Calculated properties

Crystal  Case  Method  Remark  Nuclear quadrupole coupling constant C_Q of ¹⁷O [MHz]  Asymmetry parameter of the nuclear quadrupole interaction
amorphous InGaZnO_x (In/Ga/Zn molar ratio 5/1/6)  O atom (neighbours Zn at 2.00 Å (which has 3 O), In at 2.09 Å (5 O), Zn at 2.17 Å (5 O), Zn at 2.19 Å (4 O); 2.9 Å from the defect) at an O vacancy (charge 0; the missing O was bonded to 2 In and 2 Zn; nearest metals In at 1.6 Å, Zn at 1.8 Å, Zn at 2.1 Å, In at 2.3 Å and Ga at 3.7 Å)  DFT (r2SCAN)  such values missed their lab check; a learned potential made the glass  5.17  0.47
amorphous In-Zn oxide (In:Zn = 2:1)  O atom (bonded to 4 In at 2.11 to 2.22 Å), defect-free, quenched sample 2  DFT (r2SCAN)  such values missed their lab check; a learned potential made the glass  -2.38  0.58